Calculated properties

Task: estimate the PET-MAD-S 1.6+D3(BJ) (machine-learned potential) result for the (11-20) face of CaGa2P2 (space group P63/mmc, no. 194) (thickness t = 3.9 Å).
Answer: surface formation energy 0.91 J m-2

Task: estimate the LDA result for the (010) face of RuIr5 (space group C2/m, no. 12) (thickness t = 4.0 Å).
Answer: surface formation energy 3.52 J m-2

Q: What does LDA give for the (001) face of CoFe (space group Imma, no. 74) (thickness t = 7.9 Å) (remark: doubtful: it includes the strain energy of another functional's geometry)?
A: The surface formation energy is 3.09 J m-2.

Q: What does PBEsol give for the (001) face of Fe2CoO3 (space group I4/mmm, no. 139) (thickness t = 12.6 Å)?
A: The surface formation energy is 0.56 J m-2.

Task: estimate the PET-MAD-S 1.6 (machine-learned potential) result for the (11-20) face of ordered Cd0.5Zn0.5Te (space group R3m, no. 160) (thickness t = 9.0 Å).
Answer: surface formation energy 0.28 J m-2

Task: estimate the PET-OMAD-S (machine-learned potential) result for the (001) face of TiRuSi (space group Pnma, no. 62) (thickness t = 10.9 Å).
Answer: surface formation energy 2.40 J m-2

Q: What does PBEsol give for the (100) face of ordered InAs0.6Sb0.4 (space group I-4m2, no. 119) (thickness t = 4.4 Å)?
A: The surface formation energy is 0.42 J m-2.

Q: What does AM05 give for the (100) face of Pt3In5Ga (space group I-4m2, no. 119) (thickness t = 4.5 Å) (remark: doubtful: it includes the strain energy of another functional's geometry)?
A: The surface formation energy is 0.98 J m-2.

Task: estimate the PET-OMat-S (machine-learned potential) result for the (110) surface of HfTiGe2Si2 (space group F222) (8.6 Å film).
Answer: surface formation energy 1.72 J m-2

Q: What does PBEsol give for the (010) face of ordered Ta0.5Nb0.5N (space group Pmm2, no. 25) (thickness t = 4.4 Å)?
A: The surface formation energy is 3.39 J m-2.

Q: What does LDA give for the (010) surface of Ga3PAs2 (space group Imm2) (18.0 Å film) (remark: doubtful: it includes the strain energy of another functional's geometry)?
A: The surface formation energy is 0.80 J m-2.

Task: estimate the LDA result for the (010) face of ordered Hf0.5Zr0.5In (space group P21/m, no. 11) (thickness t = 4.1 Å) (remark: doubtful: it includes the strain energy of another functional's geometry).
Answer: surface formation energy 1.55 J m-2

Q: What does PBEsol give for the (11-20) face of CSi3 (space group P3m1, no. 156) (thickness t = 11.8 Å)?
A: The surface formation energy is 0.58 J m-2.

Q: What does PBE give for the (110) face of ordered Nb0.5Ta0.5C (space group P4/mmm, no. 123) (thickness t = 11.2 Å)?
A: The surface formation energy is 1.53 J m-2.

Q: What does SCAN give for the (11-20) face of CaBe2As2 (space group P-3m1, no. 164) (thickness t = 11.4 Å) (remark: doubtful: it includes the strain energy of another functional's geometry)?
A: The surface formation energy is 0.72 J m-2.

Q: What does r2SCAN give for the (11-20) surface of ScAlN2 (space group P3m1) (10.0 Å film)?
A: The surface formation energy is 1.51 J m-2.

Q: What does SevenNet-l3i5 (machine-learned potential) give for the (110) face of MnAu2 (space group I4/mmm, no. 139) (thickness t = 7.1 Å)?
A: The surface formation energy is 0.71 J m-2.

Task: estimate the PBE result for the (100) face of ordered GaP0.4As0.6 (space group Imm2, no. 44) (thickness t = 7.9 Å) (remark: doubtful: it includes the strain energy of another functional's geometry).
Answer: surface formation energy 0.66 J m-2

Task: estimate the RPBE result for the (001) surface of IrCo (space group C2/m) (8.6 Å film) (remark: doubtful: it includes the strain energy of another functional's geometry).
Answer: surface formation energy 2.91 J m-2

Task: estimate the PBEsol result for the (100) surface of ε-HfH2 (space group I4/mmm) (6.9 Å film).
Answer: surface formation energy 2.11 J m-2

Task: estimate the LDA result for the (100) face of Mn2GaSi (space group Pmn21, no. 31) (thickness t = 5.8 Å) (remark: doubtful: it includes the strain energy of another functional's geometry).
Answer: surface formation energy 2.01 J m-2

Task: estimate the PET-MAD-S 1.6 (machine-learned potential) result for the (100) surface of ZrCuSiP (space group P4/nmm) (5.3 Å film).
Answer: surface formation energy 2.02 J m-2

Q: What does r2SCAN give for the (010) face of LaAu (space group Cmcm, no. 63) (thickness t = 22.7 Å) (remark: doubtful: it includes the strain energy of another functional's geometry)?
A: The surface formation energy is 0.76 J m-2.

Q: What does PBE give for the (100) face of CoPtGeSi (space group P21, no. 4) (thickness t = 4.8 Å)?
A: The surface formation energy is 0.70 J m-2.

Q: What does PBEsol give for the (100) surface of SrCa2MgPb2 (space group Pmn21) (10.2 Å film) (remark: doubtful: it includes the strain energy of another functional's geometry)?
A: The surface formation energy is 0.72 J m-2.

Q: What does MACE-MPA-0+D3(BJ) (machine-learned potential) give for the (010) face of ordered Mg0.5Zn0.5O (space group Cm, no. 8) (thickness t = 6.6 Å)?
A: The surface formation energy is 1.47 J m-2.

Q: What does r2SCAN give for the (001) face of PdNiGeSi (space group P21, no. 4) (thickness t = 16.7 Å) (remark: doubtful: the cells may differ in a second way, such as a distortion that only some of them made, so their differences needn't come from the stated change)?
A: The surface formation energy is 0.90 J m-2.

Task: estimate the LAK result for the (110) face of SnPbS2 (space group P4/mmm, no. 123) (thickness t = 5.9 Å) (remark: doubtful: it includes the strain energy of another functional's geometry).
Answer: surface formation energy 0.00 J m-2

Task: estimate the PET-OMat-S (machine-learned potential) result for the (110) face of Fe4Ni (space group I4/m, no. 87) (thickness t = 13.3 Å).
Answer: surface formation energy 2.55 J m-2

Task: estimate the PET-OMat-S (machine-learned potential) result for the (11-20) surface of AlCu (space group P-6m2) (12.4 Å film).
Answer: surface formation energy 1.17 J m-2

Task: estimate the PBEsol result for the (010) face of MnVP2 (space group Pmn21, no. 31) (thickness t = 15.8 Å) (remark: doubtful).
Answer: surface formation energy 2.72 J m-2

Q: What does MACE-MPA-0 (machine-learned potential) give for the (100) face of ruthenium diboride (space group Pmmn, no. 59) (thickness t = 8.5 Å)?
A: The surface formation energy is 2.39 J m-2.